Calculated properties

## a-InGaZnO4 obtained at a quenching rate of 270 K ps⁻¹, O atom (bonded to 3 In and 1 Zn; 2.60 Å from the defect) at an O vacancy with one H 4.0 Å away (charge +1; as H on metal; the missing O was bonded to 1 In and 2 Zn; the metals nearest to the vacant site are Zn at 1.8 Å, In at 2.2 Å, Zn at 2.3 Å, In at 2.8 Å and Ga at 3.1 Å)
LAK on r2SCAN geometries results
remark: such values missed their lab check; a learned potential made the glass; includes a lasting rearrangement of the glass
¹⁷O quadrupolar coupling constant C_Q: 1.81 MHz

## ordered Mg0.75Cd0.25Te (P-43m), substitutional Bi impurity at the Mg site, ordered alloy, elemental reference states for all atomic chemical potentials
rev-vdW-DF2 with HSE06 band edges results
remark: not checked against measurements
energy of defect formation with the Fermi level at the gap centre: 2.40 eV
most stable charge state with the Fermi level at midgap: 1 e

## Zn2SnO4 (P4122) with Hf on 6.25% of the Zn sites (1.5×10²¹ cm⁻³), periodic array of neutral dopants, site beside 6 O, at the undoped r2SCAN lattice, site symmetry 2, no spin-orbit coupling
LAK on r2SCAN geometries results
remark: the same calculation in HSE06 missed its lab check; another form is close in energy, and other methods may prefer it
computed Δ(EC − EV) on doping for the host-like band edges: 0.010 eV

## a-In-Ga-O (cation ratio In:Ga = 3:1), O atom (bonded to 3 In and 1 Ga; to 1 In and 2 Ga without the defect; 1.79 Å from the defect) at an O vacancy (charge +2; the missing O was bonded to 2 In and 1 Ga; nearest metals Ga at 2.3 Å, In at 2.5 Å, In at 2.5 Å, Ga at 2.6 Å and In at 2.9 Å)
HSE06 on r2SCAN geometries results
remark: such values missed their lab check; a learned potential made the glass
¹⁷O quadrupolar coupling constant C_Q: 3.41 MHz

## thermal ALD of Mo on Mo(111) from MoO2I2, then O2, then H2, doses: 10 Pa for 2 s then 100 Pa for 10 s then 100 Pa for 10 s, with 5 s purges
a mean-field microkinetic model on r2SCAN+rVV10//rev-vdW-DF2 (worse than guessing on published processes) results
remark: this model missed its lab check; a real surface may go on oxidising; saturation is unsure, as dense layers rebuild the surface; self-limited growth, with solid MoO2 favoured; the precursor alone deposits more if its residues can form a compound; the cycles swing, perhaps falsely, and their mean is taken
net growth per cycle of molybdenum at a deposition temperature of 400 °C: 0.37 atoms/nm²

## wurtzite GaN (P6_3mc), pair made of a substitutional Li impurity at the Ga site and a substitutional Fe impurity at the Ga site, charge -2, spin 5/2, about Cs symmetry, nucleus: Ga with 4 N at 1.88 to 1.99 Å, 3.14 Å from the atom with the most spin, mean of 2 alike
PBEsol on HSE06 geometries results
remark: the isotropic part lacks core polarization
⁶⁹Ga isotropic hyperfine coupling: 23.1 MHz
b(⁶⁹Ga) (axial hf term, A∥ = a + 2b): 1.74 MHz

## gaseous Cr(C6H6)⁻, sextet, in loosely held pieces, anion of: (benzene)chromium
ωB97X-D3(BJ) results
ZPE correction: 2.760 eV

## InGaZnO4 (R3m) containing 1.4×10²¹ cm⁻³ of P_Zn defects (11.1% of Zn sites), gallium and zinc occupying different crystal layers, neutral dopant superlattice, r2SCAN cell parameters of the undoped host, site symmetry m (Cs), SOC excluded
r2SCAN meta-GGA results
remark: not checked against measurements; the host is distorted throughout the cell; another form is close in energy, and other methods may prefer it
electron Fermi energy (EF − Ec) with the donors replaced by host atoms and their electrons compensated by jellium: 1.344 eV

## pristine copper (111) substrate, F atom (bonded to Si; one of 3 alike) of intact adsorbed SiF3, adsorbate coverage of 1.14 per nm²
r2SCAN ΔSCF on r2SCAN+rVV10 geometries results
remark: not checked against measurements
BE(F 1s) + Φ(adsorbate-free surface) − BE(F 1s, F bonded to H in HF gas): -3.92 eV
F 1s BE shift, initial-state part (adsorbate-free surface WF added, reference: F bonded to H in gas-phase HF): -0.03 eV
electronic relaxation part of the work-function-corrected fluorine 1s XPS shift vs. F attached to H in HF vapour (Φ of the adsorbate-free surface added): -3.89 eV

## hydroxyl-terminated monoclinic HfO2(-111) with 2.3 terminal and 2.3 bridged OH per nm², band of the O-H stretch of OH bonded to Hf (one mode per cell) at the reacting site before the step O-H* + TiCl4 → O-TiCl3* + HCl, simulation cell of 1.3 nm²
rev-vdW-DF2 results
remark: not checked against measurements
IR band intensity per simulation cell (electric field along the surface normal): 12 km/mol

## hydroxylated α-cristobalite SiO2(101) (4.9 OH/nm², single silanols), etch step (*NH)Si(CH3)3 + HF(g) → *NH2 + SiF(CH3)3(g) (HF breaking the last Si-N back bond), in-plane cell area of 1.63 nm²
HSE06-D3(BJ)//r2SCAN+rVV10 with a ωB97M-V cluster correction results
remark: r2SCAN+rVV10 missed its lab check on barriers; a higher saddle may lie on the way; the saddle covers only a later part of the step
activation energy from the adsorbed state: 0.48 eV
ΔETS vs. isolated reactants: -0.22 eV
overall energy barrier (largest increase from any state to a subsequent one, including desorption): 0.55 eV

## regular Si-O bond near the interface of nitrided SiO2 on Si0.75Ge0.25(110) strained to Si, 0.0 Å into the amorphous SiO2 from interface 1, total charge 0, reaction: among the atoms of Si-O + H2, a step that breaks H-H and forms Si-H and O-H
r2SCAN meta-GGA results
remark: one path at one site in one model; not checked against measurements
total-energy change from initial to final state: 1.25 eV

## amorphous In-Ga-Zn oxide (In:Ga:Zn = 1:3:6), O atom (neighbours Ga at 1.81 Å (which has 4 O), Zn at 1.89 Å (4 O), Zn at 1.93 Å (3 O); 3.2 Å from the defect) at an O vacancy holding one H (charge -1; as H on metal; the missing O was bonded to 1 Ga and 3 Zn; nearest metals Zn at 1.7 Å, Ga at 1.8 Å, Zn at 2.1 Å, Zn at 2.1 Å and Ga at 3.4 Å)
LAK on r2SCAN geometries results
remark: such values missed their lab check; a learned potential made the glass; it may ionize in a larger cell; metals trap two of the electrons, and in HSE06 such forms are almost never as stable as charge +1
¹⁷O quadrupolar coupling constant C_Q: 4.77 MHz
EFG asymmetry parameter η: 0.78

## a rearranged form of amorphous Si3N4 with NH2 and NH, after adsorbing 1.7 HF per nm², 1.16 nm² cell
r2SCAN+rVV10 results
remark: a rebuilt layer, which a real surface needn't reach; one patch of a glass that a learned potential made; the starting surface has a lower form
vacuum level offset between the modified and unmodified surfaces (modified minus unmodified), referenced to the bulk-like region of the slab: -0.39 eV

## Ni3Al (Pm-3m), Cu3Au-type (L1_2), tensile loading in the [100] direction, zero transverse and shear stresses
RPBE results
remark: past the first instability in PBEsol
true tensile stress at 12.5% strain: 17.4 GPa
true tensile stress at 15% strain: 20.4 GPa
true tensile stress at 17.5% strain: 23.2 GPa
true tensile stress at 20% strain: 25.7 GPa
true tensile stress at 22.5% strain: 27.8 GPa
true tensile stress at 25% strain: 29.7 GPa

## β-Ga2O3 (C2/m), substitutional Hg impurity at the Ga site, charge 0, spin 1/2, on the Ga site with 6 O at a mean 2.00 Å, about C1 symmetry, nucleus: Hg with 6 O at 2.10 to 2.40 Å, part of the defect and with the most spin
PBEsol on HSE06 geometries results
remark: the isotropic part lacks core polarization
¹⁹⁹Hg isotropic hyperfine coupling constant A_iso: -761 MHz
anisotropic ¹⁹⁹Hg hyperfine constant b (A∥ = a + 2b): -148 MHz

## reaction Ru(CH2CHCHCH2)(PhEt)* → Ru(cyclo[C(CH2CH2)CHCHCHCHCH])(CH2CHCHCH2)* + H* on Ru(10-15) precovered with 5.9 CO per nm², 1.69 nm² cell, PhEt: ethylbenzene
optB88-vdW//rev-vdW-DF2 results
remark: the same calculation in rev-vdW-DF2 missed its lab check on clean surfaces' barriers; an adsorbed state may be short-lived
Ea from the adsorbed reactant: 1.27 eV

## 4H-SiC, substitutional vanadium impurity at the Si site, 4H polytype, charge 0, spin 1/2, on the quasi-cubic site of Si, about Cs symmetry, nucleus: Si with 4 C at 1.88 to 1.90 Å, 3.13 Å from the atom with the most spin
HSE06 hybrid DFT results
local spin population from Voronoi analysis: 0.000 electrons
local p-channel spin population (PAW-sphere projection): -0.001 electrons
d-orbital spin population in the atom's PAW sphere: -0.001 electrons

## inward diffusion of B at the Rh(110) surface, 1.6 B atoms/nm², from its most stable site on the surface to that up to 2.15 Å deep
r2SCAN+rVV10 + harmonic transition-state theory on rescaled rev-vdW-DF2 geometries and vibrations results
remark: not checked against measurements
log₁₀(k/s⁻¹) at 200 °C: 5.7
log₁₀(k/s⁻¹) at 300 °C: 6.9
log₁₀(k/s⁻¹) at 400 °C: 7.8

## BiSbTe3 (P2/m), Al interstitial, ordered alloy, elemental reference states for all atomic chemical potentials
r2SCAN+rVV10 with HSE06 band edges results
remark: an unsure finite-size correction; a lower state may be missing; not checked against measurements
energy of defect formation with the Fermi level at the gap centre: 0.12 eV
most stable charge state with the Fermi level at midgap: 3 e

## gas-phase dissociative electron attachment e⁻ + Co(acac)(C4H6) → Co(acac)⁻ + 1,3-C4H6, acac: acetylacetonato, ligand: butadiene
PBE0-D3(BJ)//ωB97X-D3(BJ) results
remark: not checked against measurements
0 K thermochemical threshold energy: 1.63 eV

## pristine (111) facet of Ir, ordered monolayer of the thiol C10H5F17S (R-SH → RS* + ½ H2, R = 1H,1H,2H,2H-perfluorodecyl), 2.62 × 10¹⁴ molecules/cm², 1 per cell
rev-vdW-DF2 results
remark: not checked against measurements; a thicker slab probably binds a little more strongly
grafting energy per molecule from the vapour onto the ungrafted surface (favourable when negative): -2.47 eV
grafting energy per unit area from the vapour onto the ungrafted surface (negative = favourable): -6.5 eV/nm²

## gallium-doped InAs (F-43m) with a dopant concentration of 5.6×10²⁰ atoms/cm³ (3.12% of the indium replaced), periodic dopant array, charge state q = 0, cell fixed to the undoped r2SCAN+rVV10 lattice, no SOC
r2SCAN meta-GGA results
remark: not checked against measurements
doping-induced valence band edge shift (aligned at the host cores): -0.007 eV
Bloch spectral weight of the VB edge: 99 %
percentage contribution of gallium to the valence band maximum (VBM): 0.5 %
ΔEC on doping (host-core aligned): -0.033 eV
retained spectral weight at the conduction band minimum (CBM): 99 %
CBM weight on Ga: 2.0 %

## cassiterite (SnO2), pair made of a substitutional Ga impurity at the Sn site and a substitutional Ga impurity at the Sn site, lowest-energy configuration for each charge state
HSE06 hybrid DFT results
remark: the supercell may bias an open shell's anisotropy; not checked against measurements
rate of change of the formation energy with equibiaxial tensile strain in (001), charge -1, Fermi level at the top of the valence band: 60 meV/%
first derivative of the defect formation energy with respect to tensile strain, [100] uniaxial stress, q = -1, Fermi level pinned at the top of the valence band: 13 meV/%

## gaseous In(CH2Ph)Cl2, name: (benzyl)dichloroindium
G0W0@ωB97X-D3(BJ)//ωB97X-D3(BJ) results
remark: not checked against measurements
vertical ionization energy from occupied level 8 (counted from the HOMO, degenerate levels as one): 12.5 eV
vertical ionization energy from occupied level 9 (counted from the HOMO, degenerate levels as one): 13.2 eV
vertical ionization energy from occupied level 10 (counted from the HOMO, degenerate levels as one): 14.1 eV
vertical ionization energy from occupied level 11 (counted from the HOMO, degenerate levels as one): 14.4 eV
vertical ionization energy from occupied level 12 (counted from the HOMO, degenerate levels as one): 14.7 eV
vertical ionization energy from occupied level 13 (counted from the HOMO, degenerate levels as one): 14.8 eV

## regular Ge-Ge bond with an added O atom near the nitrided GeO2/Ge(001) interface, at a depth of 1.1 Å in the Ge from interface 2
HSE06 hybrid DFT results
remark: one site in one model
integrated spin density in charge state +1: 1 Bohr magnetons
nearest-neighbor distance of the O atom, to Ge, charge state +1: 1.733 Å
Q(O) from IAO analysis, charge state +1: -0.81 e
largest Hirshfeld atomic magnetic moment, on Ge, in charge state +1: 0.45 Bohr magnetons

## in-plane Zn diffusion at the Rh(111)/TiN(111) coincidence interface (N-terminated TiN), coincidence-site match of 16:13 surface cells, θ = 13.9°, TiN strain -0.4%, -0.4%
DFT (PBEsol) results
remark: the same calculation in r2SCAN missed its lab check; an idealized interface
segregation energy referenced to the solute's lowest-energy site in bulk Rh (negative values favor segregation): -0.38 eV

## one Ar atom on free-standing monolayer h-BN with a triangular 16-atom hole (ten B and six N) whose 12 rim atoms are replaced by O, relaxed defect asymmetric between its two sides, one designated the upper
HSE06-D3(BJ) on r2SCAN+rVV10 geometries results
remark: r2SCAN+rVV10 missed its lab check on the few such cases measured
adsorption energy in the physisorption well on the upper side, negative if bound: -0.064 eV

## monoclinic ZrO2 (P21/c), Ti on Zr's site next to a vacancy of O, charge -1, spin 1/2, on the O site with 3 Zr at a mean 2.09 Å, about C1 symmetry, nucleus: Zr with 6 O at 2.04 to 2.29 Å, 3.85 Å from the atom with the most spin
DD-PBE0 on HSE06 geometries results
remark: hardly checked against measurements for such a metal; the isotropic part is numerically unsure by about 3 MHz; the isotropic part lacks core polarization
⁹¹Zr isotropic hyperfine coupling constant: 28.4 MHz

## thermal ALD of ZrAl3 on Al-terminated D023-ZrAl3(110) from Zr(N(CH3)2)4, then Al(CH3CH(CH2)CH3)3, doses: 10 Pa for 2 s then 100 Pa for 10 s, with 5 s purges
a mean-field microkinetic model on optB88-vdW//rev-vdW-DF2 (worse than guessing on published processes) results
remark: this model missed its lab check; growth from the precursor alone may be false; the model has no sink for the precursor's carbon, so any that stays limits growth; saturation is unsure, as dense layers rebuild the surface; the cycles deposit an excess of the co-reactant's metal, off the film's composition, with solid AlN favoured; the amount may depend on the film's assumed reach; the co-reactant alone keeps depositing its own metal; the precursor alone deposits more if its residues can form a compound; not yet steady
net growth per cycle of aluminum at a deposition temperature of 300 °C: 60000 atoms/nm²
net growth per cycle of zirconium at a deposition temperature of 300 °C: 9.1 atoms/nm²
net growth per cycle of aluminum at a deposition temperature of 400 °C: 48000 atoms/nm²
net growth per cycle of zirconium at a deposition temperature of 400 °C: 5.4 atoms/nm²

## Si3H8 on Si-terminated CoSi2(111) with 3.4 acac nm⁻² preadsorbed, 1.49 nm² cell, acac: acetylacetonate
r2SCAN+rVV10//rev-vdW-DF2 results
remark: the same calculation in rev-vdW-DF2 missed its lab check on clean surfaces; the layer has a lower arrangement that the search missed; the clean surface's cell may differ in width
E_ads − E_ads(clean surface), positive if weaker: 0.16 eV

## fluorinated (-111) surface of monoclinic ZrO2 with 18.0 F atoms per nm², reaction Zr* + 4 F* + 2 NMe3(g) → Zr vacancy + ZrF4(NMe3)2(g) at a top Zr atom (originally bonded to 6 F; already out on the surface, 6.4 Å from its lattice site), 1.33 nm² cell of a rebuilt version of the surface
HSE06-D3(BJ)//r2SCAN+rVV10 results
remark: not checked against measurements; the surface has many rebuilt forms, and lower ones may exist; the surface is metastable, as it has a lower form
overall reaction energy, normalised to the number of atoms removed: 0.50 eV